non-crystalline In-Zn oxide of metal composition In:Zn = 1:3, O atom (neighbours Zn at 1.95 Å (which has 4 O), Zn at 2.01 Å (4 O), Zn at 2.02 Å (4 O), In at 2.28 Å (6 O)), pristine, quenched model 5, 1 eV broadening, energies calibrated against the measured ZnO peak | r²SCAN with a full core hole (remark: such values missed their lab check; a learned potential made the glass) | oxygen K-edge photoabsorption onset (defined by σ reaching 0.25 Mb) 531.94 eV | center of gravity of the O K-edge absorption from 528 to 548 eV 538.45 eV | O K-edge XAS peak position (1st of 3 peaks) 534.1 eV | position of the 2nd of 3 oxygen K-edge absorption peaks 537.6 eV | O K-edge absorption peak energy (3rd of 3 peaks) 546.4 eV
non-crystalline In-Ga oxide of metal composition In:Ga = 1:2, O atom (of those within 4 Å) whose 1s level changes most at an O vacancy (charge +2) | r²SCAN with half a core hole (remark: such values missed their lab check; a learned potential made the glass; some sites include a lasting rearrangement of the glass) | photon energy at which the O K-edge absorption cross-section rises to 0.25 Mb (mean of 37 sites, 1 eV broadening, calibrated on the experimental ZnO peak) 532.24 eV | lowest O K-edge XAS onset energy among 37 sites (at a cross section of 0.25 Mb, broadened by 1 eV, aligned to the experimental ZnO peak) 530.62 eV | photon energy at which the O K-edge absorption cross-section rises to 0.25 Mb (highest of 37 sites, 1 eV broadening, calibrated on the experimental ZnO peak) 533.34 eV | standard deviation (1σ) of the O K-edge absorption onset over 37 sites 0.61 eV | onset energy E_onset of the O K absorption edge at 0.25 Mb (average of the 8 sites with a first coordination shell of 3 Ga, 1 eV broadening, calibrated against the measured ZnO peak) 532.97 eV | O K-edge absorption onset averaged over the 5 sites bonded to 2 In and 1 Ga (0.25 Mb threshold, 1 eV broadening, calibrated to the measured ZnO peak) 531.32 eV
amorphous 2:1:3 indium-gallium-zinc oxide, O atom (neighbours Zn at 1.96 Å (which has 4 O), In at 2.17 Å (6 O), In at 2.20 Å (6 O), In at 2.22 Å (6 O)), pristine, quenched model 1, 1 eV broadening, energies calibrated against the measured ZnO peak | r²SCAN with a full core hole (remark: such values missed their lab check; a learned potential made the glass) | oxygen K-edge photoabsorption onset (defined by σ reaching 0.25 Mb) 531.95 eV | center of gravity of the O K-edge absorption from 528 to 548 eV 538.28 eV | O K-edge XAS peak position (1st of 3 peaks) 533.8 eV | position of the 2nd of 3 oxygen K-edge absorption peaks 539.2 eV | O K-edge absorption peak energy (3rd of 3 peaks) 546.0 eV
amorphous InGaZnO4 of low density (5.24 g/cm³), O atom (neighbours In at 2.05 Å (which has 4 O), In at 2.08 Å (5 O), In at 2.13 Å (6 O)), defect-free, quenched sample 8, 1 eV broadening, energy scale calibrated to ZnO's measured peak | LAK with a full core hole on r²SCAN geometries (remark: such values missed their lab check; a learned potential made the glass) | oxygen K-edge photoabsorption onset (defined by σ reaching 0.25 Mb) 531.39 eV | center of gravity of the O K-edge absorption from 528 to 548 eV 537.98 eV | O K-edge XAS peak position (1st of 2 peaks) 533.2 eV | position of the 2nd of 2 oxygen K-edge absorption peaks 537.4 eV